Calculated properties

| Formula | Symmetry | Method | Electronic density of states near the Fermi level (within about 0.2 eV) [states/eV per atom] |
|---|---|---|---|
| Y2Ir3Zn | R-3m | r²SCAN+SOC | 0.768 |
| ZrRhAl2 | Cmcm | LDA (VWN) | 0.620 |